- wurtzite GaN [P6$_3$mc], pair made of a substitutional B impurity at the Ga site and a N self-interstitial, charge 0, spin 1/2, about Cs symmetry, nucleus: Ga with 4 N at 1.94 to 1.97 Å, 4.28 Å from the atom with the most spin, mean of 2 alike: DD-PBE0 on HSE06 geometries quadrupole coupling eQVzz/h of ⁶⁹Ga 5.24 MHz, net spin on the atom (in its Voronoi cell) 0.003 electrons